Calculated properties

r²SCAN predicts that a (21-31) slab of TaCu3SeS3 (space group R3m, No. 160) (remark: may be polar) has an E_surf of 0.69 J/m².